Simulation summary

Compound, Symmetry, System, Method, Remark, Single-band carrier concentration at 295 K from the absolute value of the mean RH [×10²² cm⁻³], "μ_Hall/ℓ (T = 295 K, MFP ℓ in nm) [cm2/V·s]"
AsPt5Zn, "P4/mmm, No. 123", r²SCAN geometry, LAK + Boltzmann transport with a constant mean free path, the same calculation in r2SCAN missed its lab check, 1.35, 3.11
Al4C5Zr2, "R-3m, No. 166", r²SCAN geometry, r²SCAN + SOC + Boltzmann transport with a constant mean free path, the same calculation in r2SCAN missed its lab check; so anisotropic that a polycrystal's value can lie far from the mean, 0.656, 2.38